Simulation summary

two paired substitutional Sc on Al sites at the 180° domain boundary on the (10-10) plane in wurtzite AlN (IDB* inversion domain boundary, zigzag, net defect charge 0e, x, y, z = (0.333, 0.667, 0) and (0.333, -0.333, 0) in the nonpolar parent phase, one defect in every 93 Å² of boundary) was studied in r2SCAN+rVV10, where its shortest Sc bond length at the most stable site at the domain wall equals 2.00 angstrom, its AIM charge of Sc (Bader partitioning) at its optimal site at the domain wall equals 1.87 e, its shortest bond length of Sc in the energetically favored domain equals 2.01 angstrom and its Bader charge of Sc in its preferred domain equals 1.87 e.

(Sc_Al, O_N) defect pair at the 180° domain wall parallel to (21-30) in hexagonal wurtzite AlN (IDB* model, kink interval 2½ cells, step mechanism: kink motion, charge: +1, sites: (0.333, 0.667, 0) and (-0.333, 0.333, 0) in nonpolar parent cell coordinates, wall area per defect: 123 Å²) was studied in r2SCAN+rVV10, where its shortest Sc bond length at the most stable site at the domain wall equals 1.99 angstrom, its AIM charge of Sc (Bader partitioning) at its optimal site at the domain wall equals 1.91 e, its shortest O bond length at the most stable site at the domain wall equals 1.86 angstrom, its AIM charge of O (Bader partitioning) at its optimal site at the domain wall equals -1.72 e, its shortest bond length of Sc in the energetically favored domain equals 2.01 angstrom and its Bader charge of Sc in its preferred domain equals 1.90 e.